KAu3S2 (C2/m) by r2SCAN meta-GGA → unit cell dimension a 18.24 Å, unit-cell parameter b 4.417 Å, length of lattice vector c 8.695 Å, density 7.283 g cm⁻³, mean nearest-neighbour (NN) spacing 2.467 Å, conventional-cell β 115.4 deg